DFT results

## 2H-WS2 (P63/mmc) with Br on 1% of the S sites (3.7×10²⁰ cm⁻³), bulk layered crystal, periodic array of neutral dopants, at the undoped r2SCAN+rVV10 lattice, no spin-orbit coupling
TASK on r2SCAN+rVV10 geometries results
remark: not checked against measurements; its carriers are neither clearly free nor bound
calculated mean energy of the majority-spin impurity band in the gap (above the valence band edge): 1.29 eV
calculated bottom of the majority-spin impurity band in the gap (above the valence band edge): 1.23 eV
calculated top of the majority-spin impurity band in the gap (above the valence band edge): 1.34 eV
filling of the majority-spin impurity band in the gap: 47 %
share on Br of the majority-spin impurity band in the gap: 8 %
share on Br's neighbors of the majority-spin impurity band in the gap: 49 %

## N-doped 3C-SiC (F-43m, 4.5×10²⁰ cm⁻³, 0.926% of Si sites substituted), periodic impurity array (q = 0), undoped r2SCAN latt. params., site sym. 3m, w/o SOC
TASK on r2SCAN geometries results
remark: not checked against measurements
calculated mean energy of the majority-spin impurity band in the gap (above the valence band edge): 1.08 eV
calculated bottom of the majority-spin impurity band in the gap (above the valence band edge): 1.02 eV
calculated top of the majority-spin impurity band in the gap (above the valence band edge): 1.09 eV
filling of the majority-spin impurity band in the gap: 100 %
share on N of the majority-spin impurity band in the gap: 34 %
share on N's neighbors of the majority-spin impurity band in the gap: 33 %

## 2H-WS2 (space group P63/mmc) with Br replacing 2.08% of the S atoms (7.7×10²⁰ cm⁻³), bulk layered host at its undoped r2SCAN+rVV10 lattice constants, regularly spaced neutral dopants, without spin-orbit effects
TASK on r2SCAN+rVV10 geometries results
remark: not checked against measurements; its carriers are neither clearly free nor bound
calculated mean energy of the majority-spin impurity band in the gap (above the valence band edge): 1.35 eV
calculated bottom of the majority-spin impurity band in the gap (above the valence band edge): 1.08 eV
calculated top of the majority-spin impurity band in the gap (above the valence band edge): 1.46 eV
filling of the majority-spin impurity band in the gap: 41 %
share on Br of the majority-spin impurity band in the gap: 9 %
share on Br's neighbors of the majority-spin impurity band in the gap: 54 %

## SiGe (F-43m) at 6.25% N occupancy of the Si site (1.5×10²¹ N atoms per cm³), ordered-alloy model without spin-orbit coupling, periodic arrangement of neutral dopant atoms, undoped bulk r2SCAN cell dimensions
LAK on r2SCAN geometries results
remark: not checked against measurements
calculated mean energy of the majority-spin impurity band in the gap (above the valence band edge): 0.69 eV
calculated bottom of the majority-spin impurity band in the gap (above the valence band edge): 0.18 eV
calculated top of the majority-spin impurity band in the gap (above the valence band edge): 0.86 eV
filling of the majority-spin impurity band in the gap: 68 %
share on N of the majority-spin impurity band in the gap: 14 %
share on N's neighbors of the majority-spin impurity band in the gap: 40 %